First-principles data

r2SCAN+rVV10 predicts that CaSn2Sb2 in #63 has a ΔHf of -0.39 eV per atom.
r2SCAN+rVV10, from the optical spectrum predicts that Y3Bi2Te in #164 has a Drude plasma frequency of 3.66 eV.
r2SCAN's bands fitted to HSE06's (with spin-orbit coupling) gives AlSb a HSE06 band gap of the underlying bands, including spin–orbit coupling of 1.55 eV.
r2SCAN+rVV10 predicts that LiVP2O7 in #4 has a shear modulus G of 50 GPa and a Young's modulus of 120 GPa.